Computed values

[hybrid DFT (HSE06)] Hf3Co2Zn3 (P31m): density of states within about 0.4 eV of the Fermi level = 0.465 states/eV per atom